Task: estimate the DFT-PBEsol result for Ra2YMoO6 (Fm-3m) (+1.5% biaxial strain in the (001) plane).
Answer: volume 15.2 Å³/atom

Q: What does DFT-HSE06 give for Co2NiSn2 (R3m)?
A: The volume is 14.2 Å³/atom.

Task: estimate the PET-MAD-S 1.6 (machine-learned potential) result for Pd2V3 (I4/mmm).
Answer: volume 13.9 Å³/atom

Task: estimate the DFT-HSE06 result for N4NbV3 (I4/mmm).
Answer: volume 9.0 Å³/atom

Task: estimate the DFT-r2SCAN result for GaInTe2 (R-3m).
Answer: volume 27.8 Å³/atom

Task: estimate the rVV10 result for AtO2V (Cmcm).
Answer: volume 20.4 Å³/atom

Task: estimate the DFT-HSE06 result for Hf2NSi (P63/mmc).
Answer: volume 14.7 Å³/atom

Q: What does SOGGA give for CoMoP (P-62m)?
A: The volume is 11.7 Å³/atom.